We ran TASK on r²SCAN geometries on Ti_Ga-substituted α-Ga2O3 (R-3c) at an Ti fraction of 1.56% on the Ga site, 6.5×10²⁰ cm⁻³ (periodic array of neutral dopants, undoped r2SCAN lattice, site symmetry 1, no SOC) (remark: not checked against measurements; another form is close in energy, and other methods may prefer it) and found that its proportion of the CBM wavefunction residing on Ti is 0.2 % and its E_c(minority spin) − E_c(majority spin) is 0.007 eV.